Simulation summary

NiCo₂W (P4/mmm), neutral cobalt vacancy, 32-atom cell by r2SCAN meta-GGA -> density of electronic states g(E) within roughly 0.4 eV on either side of the Fermi level 0.830 states/eV per atom